Task: estimate the HSE result for a Mo_{In} center in bixbyite indium oxide [Ia-3, No. 206] (charge +1, spin 1, on the In site with 6 O at a mean 2.19 Å, about C2 symmetry, nucleus: In with 6 O at 2.17 to 2.27 Å, 3.38 Å from the atom with the most spin, mean of 2 alike).
Answer: quadrupolar coupling constant C_Q of ¹¹⁵In 178 MHz, EFG asymmetry (V_xx − V_yy)/V_zz 0.25, site spin magnetisation (Voronoi-cell integration) 0.009 electrons, s-orbital spin population in the atom's PAW sphere 0.007 electrons, p-orbital spin population in the atom's PAW sphere 0.003 electrons and d contribution to the site's PAW-sphere spin magnetisation 0.001 electrons

Q: What does HSE give for a vacancy of O in InGaZnO4 [P2/m] (Ga and Zn ordered in rows, charge +1, spin 1/2, on the O site with 3 In and 1 Zn at a mean 2.12 Å, about Cs symmetry, nucleus: In with 6 O at 2.15 to 2.21 Å, 5.81 Å from the atom with the most spin) (remark: this charge is never the stable one)?
A: The quadrupolar coupling constant C_Q of ¹¹⁵In is 152 MHz, the EFG asymmetry (V_xx − V_yy)/V_zz is 0.52, the site spin magnetisation (Voronoi-cell integration) is 0.002 electrons and the s-orbital spin population in the atom's PAW sphere is 0.002 electrons.

Q: What does DD-PBE0 on HSE06 geometries give for In on Ga's site next to a vacancy of N in wurtzite GaN [P63mc] (charge +2, spin 1/2, about Cs symmetry, nucleus: In with 3 N at 2.10 to 2.11 Å, part of the defect and with the most spin)?
A: The quadrupolar coupling constant C_Q of ¹¹⁵In is 389 MHz and the site spin magnetisation (Voronoi-cell integration) is 0.240 electrons.